PBE gives a N_O center (site 2 of 3) in ordered Ta₀.₂₅Nb₀.₇₅O₂ [Cmmm, no. 65] (site fraction 1/16) a D(E) averaged from about 0.4 eV below to about 0.4 eV above E_F of 0.452 states/eV per atom.
PBEsol predicts that ordered Ta₀.₅Nb₀.₅W [P2/m, no. 10] has a D(E) averaged from about 0.4 eV below to about 0.4 eV above E_F of 0.718 states/eV per atom.
LDA gives a N_O center in Ag₅Pb₂O₆ [P3̄1m, no. 162] (doped with 5.56% nitrogen) a D(E) averaged from about 0.4 eV below to about 0.4 eV above E_F of 0.092 states/eV per atom.
WC gives a Ga_Au center (site 1 of 3) in Au₃CuSn₄ [P2/m, no. 10] (doped with 16.7% gallium) (remark: doubtful: the k-mesh, or the interpolation on it, may be too coarse) a D(E) averaged from about 0.4 eV below to about 0.4 eV above E_F of 0.375 states/eV per atom.
PBE predicts that an Ag_Cu center in MgCu₂ [Fd3̄m, no. 227] (site fraction 1/16) has a D(E) averaged from about 0.4 eV below to about 0.4 eV above E_F of 0.378 states/eV per atom.
PBE predicts that Al₃In₅N₄P₄ [Cm, no. 8] has a D(E) averaged from about 0.4 eV below to about 0.4 eV above E_F of 0.087 states/eV per atom.
PBE gives Ti₃MoCN [C2, no. 5] a D(E) averaged from about 0.4 eV below to about 0.4 eV above E_F of 0.546 states/eV per atom.
PBE+D3(BJ) predicts that P substituting for S in VSSe [P63mc] (1 in 8) has a D(E) averaged from about 0.4 eV below to about 0.4 eV above E_F of 0.645 states/eV per atom.
PBEsol predicts that a neutral v_C center (next to 6 Mo) in NbW₂Mo₂C₅ [P3m1, no. 156] (40-site supercell) has a D(E) averaged from about 0.4 eV below to about 0.4 eV above E_F of 0.332 states/eV per atom.
r2SCAN predicts that a neutral v_Pt center (site 2 of 2) in Pt₂Ni₂GeSi₃ [Pm, no. 6] (32-site supercell) has a D(E) averaged from about 0.4 eV below to about 0.4 eV above E_F of 0.262 states/eV per atom.
SCAN gives Ni₃N [P6₃22, no. 182] a D(E) averaged from about 0.4 eV below to about 0.4 eV above E_F of 0.615 states/eV per atom.
LDA predicts that a Zn_Li center (next to 6 Li, 4 Sc and 2 Ta) in Li₂ScTa [Pmm2, no. 25] (doped with 25% zinc) has a D(E) averaged from about 0.4 eV below to about 0.4 eV above E_F of 0.694 states/eV per atom.
PBEsol predicts that a Fe_Ni center in VNiSi [F4̄3m, no. 216] (doped with 25% iron) (remark: doubtful) has a D(E) averaged from about 0.4 eV below to about 0.4 eV above E_F of 0.670 states/eV per atom and a spin polarisation of the electronic states near the Fermi level of 37.99 %.
PBE gives a neutral v_W center in WGeSi [I4mm, no. 107] (27-site supercell) a D(E) averaged from about 0.4 eV below to about 0.4 eV above E_F of 0.210 states/eV per atom.
LDA gives a Cu_Ni center (site 2 of 3) in Ti₃Ni₃Al₂ [Pm, no. 6] (doped with 16.7% copper) a D(E) averaged from about 0.4 eV below to about 0.4 eV above E_F of 0.933 states/eV per atom.
r2SCAN predicts that a neutral v_C center in YB₂C₂ [C2/m, no. 12] (30-site supercell) has a D(E) averaged from about 0.4 eV below to about 0.4 eV above E_F of 0.168 states/eV per atom.